According to r2SCAN, Pt<sub>5</sub>CaAs (P4/mmm, #123) has a mean Bader charge on calcium atoms of 1.35 e, a mean Bader charge on platinum atoms of -0.36 e and a mean Bader charge on arsenic atoms of 0.47 e. At the r2SCAN level, In<sub>6</sub>PdMg<sub>5</sub> (Immm, #71) shows a mean Bader charge on magnesium atoms of 1.47 e, a mean Bader charge on palladium atoms of -0.97 e and a mean Bader charge on indium atoms of -1.06 e. According to r2SCAN, Dy<sub>4</sub>Ba<sub>3</sub>O<sub>9</sub> (R32, #155) has a mean Bader charge on barium atoms of 1.53 e, a mean Bader charge on dysprosium atoms of 2.11 e and a mean Bader charge on oxygen atoms of -1.45 e. According to r²SCAN+rVV10, tin ditelluride (SnTe<sub>2</sub>) (Ibam, #72) has a mean Bader charge on tin atoms of 0.81 e and a mean Bader charge on tellurium atoms of -0.41 e.